SrPdCu4 [P-6m2] was studied in PET-OMat-S (machine-learned potential), where its lowest zone-center optical phonon frequency (negative if imaginary) equals 76.08 cm-1.
ordered Zr₀.₅Ti₀.₅NbN₂ [Pmm2] was studied in LAK (remark: doubtful: it includes the strain energy of another functional's geometry), where its heat of formation equals -1.4 eV/atom.
Y₂Pt₂Sn [Immm] was studied in AM05, where its heat of formation equals -1.1 eV/atom.
RhIrCu4 [P4/mmm] was studied in DFT (r2SCAN), where its density equals 12.23 g/cc, its nearest-neighbor distance averaged over all atoms equals 2.548 Å, its lattice constant a equals 2.642 Å, its lattice parameter c equals 10.69 Å and its mean distance d_avg of the 12 nearest atoms from the Ir site equals 2.631 Å.
Within DFT (LDA), TiSi2-type RuAl₂ (uniaxial strain ε = +1.5% along [010]) (remark: without LO-TO splitting) is found to have a highest optical phonon frequency at Γ of 477 cm-1.
Within WC, ordered ScMg₀.₅Zn₀.₅ [P4/mmm] (remark: doubtful) is found to have an average band velocity magnitude at E_F of 1.969 10⁵ m/s.
Within HSEsol+SOC, Zr₄CdGa [I422] is found to have a calculated band gap of 0.0 eV.
FrInTe₂ [P6₃/mmc] was studied in DFT (LDA), where its electron band mass equals 0.27 m₀.
Within hybrid DFT (HSE06), K₃P [P6₃/mmc] is found to have a calculated minimum direct band gap of 0.900 eV.
La₂PtSe [R-3m] was studied in DFT (LDA), where its cell volume per atom equals 27 Å³ per atom.
PtIn₂ [Fm-3m] (+1.2% (111) biaxial strain) was studied in hybrid DFT (HSE06) (remark: without LO-TO splitting), where its highest optical phonon frequency at Γ equals 137 cm-1.
Within hybrid DFT (HSE06), Ti₃TaSn₂ [P-3m1] is found to have a B_0 of 141 GPa.
Within DFT (LDA), V₂PdAgS₄ [P-3m1] (remark: doubtful: it includes the strain energy of another functional's geometry) is found to have a heat of formation of -0.9 eV/atom.
Cs₂H₂FCl₃ [Fmm2] was studied in rSCAN, where its calculated band gap equals 5.5 eV.
ScTiN [P-6m2] was studied in DFT (r2SCAN), where its density equals 4.250 g/cc, its nearest-neighbor distance averaged over all atoms equals 2.302 Å, its lattice constant a equals 3.061 Å, its lattice parameter c equals 10.28 Å and its d_avg (Ti site to first-shell neighbours) equals 2.810 Å.
RbKPb₂S₃ [Cm] was studied in DFT (PBEsol), where its heat of formation equals -0.8 eV/atom.